tetragonal CdGe2P4Zn (I-4, No. 82)
functional: WC
remark: doubtful: it includes the strain energy of another functional's geometry
energy of mixing from CdGeP2 and ZnGeP2 in the I-42d structure: 9.997 meV/atom